First-principles data

When Al2InYN4 (Pmmm) is calculated with optB88-vdW, the calculated smallest direct gap is 1.337 eV.
When Ta3Al3C5 (P63/mmc) (+0.5% uniaxial strain along [1-100]) is calculated with MACE-MPA-0 (machine-learned potential), the energy relative to the unstrained cell is 0.329 meV/atom and the uniaxial stress, positive in tension is 1.876 GPa.
We ran PET-OMAD-S (machine-learned potential) on L10 CuNi (+1.5% (100) biaxial strain) and found that its energy relative to the unstrained cell is 4.867 meV/atom and its mean in-plane stress, positive in tension is 4.759 GPa.
When Na2PO8F (P3) is calculated with SevenNet-0 (machine-learned potential) (remark: doubtful; without LO-TO splitting), the highest zone-center phonon frequency is 1077 cm-1.
We ran PET-MAD-S 1.6 (machine-learned potential) on Al (Im-3m) and found that its energy relative to the hcp structure is 64.24 meV/atom.
When Mo2W2Se3Te5 (P3m1) (uniaxially strained by -2% along [0001]) is calculated with rev-vdW-DF2, the mean transverse strain is 0.163 %.
When cubic perovskite strontium titanate is calculated with GGA-PBE, the bulk modulus is 170 GPa. In experiments on SrTiO3 (Pm-3m), the bulk modulus is 173.3 GPa (cubic perovskite).
When H4PF (P63mc) is calculated with GGA-PBE, the density is 0.915 g/cm³, the mean distance to the nearest neighbour is 1.497 Å, the lattice constant a is 5.190 Å, the lattice constant c is 8.402 Å and the mean distance from the P site to its 4 nearest neighbours is 1.454 Å.
We ran HSE06@PBE on TaBiBa2Se6 (Fm-3m) and found that its calculated band gap is 1.37 eV.
We ran GGA-PBEsol on GeWO5 (Pmm2) (at the lattice parameters of SnWO5) (remark: doubtful) and found that its density of states within about 0.4 eV of the Fermi level is 0.139 states/eV per atom.
When TaSe4 (P4/mcc) is calculated with r²SCAN, the formation energy is -0.55 eV/atom.
When AlGa3N4 (R3m) is calculated with PET-MAD-S 1.6 (machine-learned potential), the volume is 11.1 Å³/atom.
When NbHfCN (R3m) (uniaxially strained by +3% along [1-100]) is calculated with TPSS, the density of states within about 0.2 eV of the Fermi level is 0.341 states/eV per atom and the mean Fermi velocity is 6.537 10⁵ m/s.
When AlScYN3 (Cm) is calculated with GGA-PBEsol, the formation energy is -1.61 eV/atom.
We ran GGA-PBEsol on Ga5Al5C6As2 (P3m1) (+1% biaxial strain in the (0001) plane) and found that its lattice constant a is 3.523 Å, its lattice constant c is 24.06 Å, its density is 4.530 g/cm³, its mean distance to the nearest neighbour is 2.084 Å, its shortest distance from Ga to its first shell of neighbours is 1.986 Å and its longest distance from Ga to its first shell of neighbours is 2.402 Å.
When LuHf (P-6m2) is calculated with WC, the density of states within about 0.2 eV of the Fermi level is 1.248 states/eV per atom and the mean Fermi velocity is 2.802 10⁵ m/s.
We ran MACE-MPA-0 (machine-learned potential) on Y2GeSiO7 (Cm) (+1% biaxial strain in the (001) plane) and found that its energy relative to the unstrained cell is 1.442 meV/atom and its mean in-plane stress, positive in tension is 1.678 GPa.
We ran r²SCAN on K2SnBr6 (P4/mnc) and found that its lattice constant a is 7.355 Å, its lattice constant c is 11.06 Å, its density is 3.754 g/cm³ and its mean distance to the nearest neighbour is 2.808 Å. As measured, K2SnBr6 (phase not stated) has a density of 3.783 g/cm³.
We ran PET-MAD-S 1.6 (machine-learned potential) on half-Heusler PtTiGe (F-43m) and found that its volume is 17.5 Å³/atom.
We ran SevenNet-l3i5 (machine-learned potential) on scandium niobate (ScNbO4) (P-4m2) and found that its volume is 10.9 Å³/atom.
We ran PET-MAD-S 1.6+D3(BJ) (machine-learned potential) on AlGaYN3 (Cm) (uniaxially strained by -1.5% along [001]) and found that its energy relative to the unstrained cell is 1.747 meV/atom and its uniaxial stress, positive in tension is -2.985 GPa.
When TiZrGe2 (P-6m2) (P-6m2 symmetry prior to optimization) is calculated with PET-OMAD-S (machine-learned potential), the formation energy is -0.68 eV/atom.
When Zr2SnBaO6 (Pmm2) is calculated with HSE06@PBE, the calculated smallest direct gap is 4.343 eV.
When Nb2LiKO6 (R32) is calculated with GGA-PBE, the hole mass (harmonic mean over directions) is 2.123 m_e.
When AlGa4PAs4 (Cm) is calculated with GGA-PBEsol, the shortest distance from Al to its first shell of neighbours is 2.444 Å and the longest distance from Al to its first shell of neighbours is 2.453 Å.
When Li2MgMn3O8 (R-3m) (-2.4% uniaxial strain along [0001]) is calculated with GGA-PBEsol, the lattice constant a is 5.730 Å, the lattice constant c is 14.16 Å, the density is 4.096 g/cm³, the mean distance to the nearest neighbour is 1.906 Å, the shortest distance from Mn to its first shell of neighbours is 1.886 Å and the longest distance from Mn to its first shell of neighbours is 1.938 Å.
We ran r²SCAN on AlGaIn2O6 (R3) (uniaxially strained by -2.25% along [1-100]) and found that its calculated band gap is 2.87 eV.
We ran revPBE+D3(BJ) on Al3PAs2 (Imm2) (remark: without LO-TO splitting) and found that its highest zone-center phonon frequency is 443 cm-1.
We ran rigid-ion Morse (force field) on GeSiO4 (Cmmm) (+1.6% (001) biaxial strain) and found that its volume is 9.1 Å³/atom.
When AlIn4P5 (Imm2) (under 4 GPa pressure) is calculated with AM05, the mean electron effective mass is 0.10 m_e.
When Sn2Cu3Ni3 (R3m) is calculated with PET-OMat-S (machine-learned potential), the formation energy is -0.05 eV/atom.
We ran PET-OMat-S (machine-learned potential) on AlScInN3 (P3m1) and found that its bulk modulus is 142 GPa.